a-InGaZnO4 obtained at a quenching rate of 270 K ps⁻¹, Ga atom (bonded to 4 O at 1.84 to 1.92 Å), pristine structure from quench run 8 / r2SCAN meta-GGA (remark: such values missed their lab check; a learned potential made the glass; the sign means little, as η is near 1) / quadrupole coupling C_Q of ⁷¹Ga -10.5 MHz / field-gradient asymmetry η 0.94